Simulation summary

Task: estimate the Stillinger-Weber (force field) result for a 2D sheet of ordered W0.25Mo0.75S2 (uniaxial ε = +4.5% along the shortest lattice translation).
Answer: strain energy E_s 17.04 meV/atom and in-plane uniaxial stress (+ tensile, − compressive) 4.172 N/m

Q: What does DFT (r2SCAN) give for Sr2ZrSnO6 [I4/m, #87] ((001) biaxial strain, ε_∥ = +2.25%, ε_⊥ = 0)?
A: The strain energy E_s is 14.02 meV/atom and the mean biaxial stress (tension positive) is 7.240 GPa.

Task: estimate the SevenNet-0 (machine-learned potential) result for Hf2ZrTi3H6 [Pm, #6] (+2.4% [001] uniaxial strain, lateral dimensions fixed).
Answer: strain energy E_s 3.668 meV/atom and longitudinal stress in uniaxial tension (+) or compression (−) 4.180 GPa

Task: estimate the DFT-PBEsol result for alpha-BeO (+0.5% (0001) biaxial strain).
Answer: strain energy E_s 0.477 meV/atom and mean biaxial stress (tension positive) 2.598 GPa

Task: estimate the rev-vdW-DF2 result for Pb7GeO8 [Cm] (+2% biaxial strain in the (001) plane, other dimensions held).
Answer: strain energy E_s 3.943 meV/atom and mean biaxial stress (tension positive) 1.928 GPa

Task: estimate the MACE-MPA-0 (machine-learned potential) result for LaYAl2O6 [R32, #155] (-0.8% (0001) biaxial strain).
Answer: strain energy E_s 1.949 meV/atom and mean biaxial stress (tension positive) -3.639 GPa

Q: What does DFT-PBEsol give for PbSnSeTe [P4/mmm, #123] (+2% [110] uniaxial strain, lateral dimensions fixed)?
A: The strain energy E_s is 4.545 meV/atom and the longitudinal stress in uniaxial tension (+) or compression (−) is 2.347 GPa.

Task: estimate the DFT-PBEsol result for Ta3VO10 [Pm, #6] (+1.5% (100) biaxial strain).
Answer: strain energy E_s 8.063 meV/atom and mean biaxial stress (tension positive) 6.392 GPa

Q: What does DFT-PBE give for cubic LaAlO3 (+0.75% shear deformation between [110] and [001])?
A: The strain energy E_s is 0.295 meV/atom and the shear stress τ is 1.126 GPa.

Q: What does DFT-PBEsol give for orthorhombic tridymite (SiO2) [C2221, #20] (+4.5% [010] uniaxial strain, lateral dimensions fixed)?
A: The strain energy E_s is 7.026 meV/atom, the longitudinal stress in uniaxial tension (+) or compression (−) is 3.347 GPa and the hole effective mass (harmonic mean over directions) is 2.157 m_e.

Task: estimate the DFT (LDA) result for trigonal Te [P3121] (+1% uniaxial strain along [11-20]).
Answer: strain energy E_s 0.189 meV/atom and longitudinal stress in uniaxial tension (+) or compression (−) 0.336 GPa

Task: estimate the vdW-DF-cx result for Li4PCl [R-3m, #166] ((0001) biaxial strain, ε_∥ = -4.5%, ε_⊥ = 0).
Answer: strain energy E_s 21.53 meV/atom and mean biaxial stress (tension positive) -4.534 GPa